Calculated properties

4H-SiC [P63mc], interstitial Fe, net spin 3 μB at charge +1 and 2 μB at charge 0, in a metastable form at charge +1
functional: HISS
remark: from an extrapolated curve; such barriers missed their lab check, and real ones can be far lower
classical activation energy for electron capture at charge +1, from the CC diagram: 0.94 eV
hole capture barrier Eb (classical, CCD, initial charge state q = 0): 1.71 eV

wurtzite AlN [P63mc], Ge on N's site, net spin 2 μB at charge +1 and 1 μB at charge 0
functional: HSE06
remark: the carrier changes its orbital on the way; from an extrapolated curve; such barriers missed their lab check, and real ones can be far lower
classical activation energy for electron capture at charge +1, from the CC diagram: 2.00 eV
hole capture barrier Eb (classical, CCD, initial charge state q = 0): 1.19 eV

diamond (C), Hf_C center, total spin moment of 1 μB in the +1 charge state and 0 μB in the 0 charge state
functional: HSE06
remark: from an extrapolated curve; such barriers missed their lab check, and real ones can be far lower
hole capture barrier Eb (classical, CCD, initial charge state q = 0): 0.06 eV

Ge, Ru_Ge center, total spin moment of 0 μB in the 0 charge state and 1 μB in the -1 charge state
functional: DD-r²SCAN
remark: one charge would lose its carrier to a band; from an extrapolated curve; such barriers missed their lab check, and real ones can be far lower
hole capture barrier Eb (classical, CCD, initial charge state q = -1): 2.17 eV

InGaZnO₄ (indium gallium zinc oxide) [P2/m], V_Ga-V_O complex, cation-ordered structure, O site coordinated by 2 Ga + 2 Zn (mean distance 1.99 Å), total magnetic moment 1 μB for q = 0 and 0 μB for q = -1
functional: HSE06
remark: the carrier changes its orbital on the way; such barriers missed their lab check, and real ones can be far lower
classical activation energy for electron capture at charge 0, from the CC diagram: 0.09 eV
Marcus barrier height for electron trapping at the defect with charge 0: 0.20 eV
Marcus barrier for valence-band hole capture by the -1 charge state: 0.00 eV

β-Si3N4 [P63/m], interstitial Fe, net spin 3 μB at charge +1 and 2 μB at charge 0
functional: DD-r²SCAN
remark: such barriers missed their lab check, and real ones can be far lower
classical activation energy for electron capture at charge +1, from the CC diagram: 0.43 eV
Marcus barrier height for electron trapping at the defect with charge +1: 0.36 eV

ZnO (zinc oxide), V_O-Hᵢ complex, total magnetic moment 0 μB for q = +3 and 1 μB for q = +2, metastable configuration at q = +2
functional: HISS
remark: one charge is never the lowest (negative U); the pair isn't bound at some charges; such barriers missed their lab check, and real ones can be far lower
hole capture barrier Eb (classical, CCD, initial charge state q = +2): 0.26 eV

β-Ga2O3 [C2/m], vacancy of O next to a vacancy of O, on the O site with 3 Ga neighbours at a mean 1.91 Å and the O site with 3 Ga neighbours at a mean 1.87 Å, net spin 0 μB at charge +2 and 1 μB at charge +1
functional: HSE06
remark: one charge is never the lowest (negative U); the host also self-traps holes; such barriers missed their lab check, and real ones can be far lower
hole capture barrier Eb (classical, CCD, initial charge state q = +1): 1.24 eV